formula & symmetry & system & theory & remark & result \\
\hline
Ta2NbB4 & Immm & - & HISS & - & computed band gap 0.00 eV \\
MoN3Ta2 & P-62c, #190 & - & DFT-HSE06 & - & elastic constant C33 641.5 GPa; elastic constant C44 174.4 GPa; Poisson's ratio (Hill average) 0.296; longitudinal speed of sound in a polycrystal 6.549 km/s; transverse speed of sound in a polycrystal 3.526 km/s; elastic Debye temperature 525.8 K \\
C4Ca3Fe4La & I4mm, #107 & -1% biaxial strain in the (100) plane & DFT-PBEsol & - & density of states within about 0.4 eV of the Fermi level 0.783 states/eV per atom; energy relative to the unstrained cell 1.805 meV/atom; mean in-plane stress, positive in tension -1.774 GPa \\
FeNi2S4 & C2/m, #12 & - & DFT-r2SCAN & doubtful & mean distance from the S site to its first shell of neighbours 2.365 Å \\